Computed values

According to HSE06+D3(BJ), Pt₂SnSe₆ (P3̄m1) (+1% (0001) biaxial strain) has a calculated electronic band gap of 0.0 eV.